{"formula": "LaAgGa2", "sg": "R-3m", "xc": "HSE03", "calculated Eg [eV]": 0.00}
{"formula": "La3Au3SbP2H3", "sg": "R3", "case": "keeping the La3Au3SbAs2H3 lattice", "xc": "LDA", "calculated Eg [eV]": 0.19}